Computed values

(411) Mg₈Ca surface (I4/mmm) / r2SCAN / work function: 3.49 eV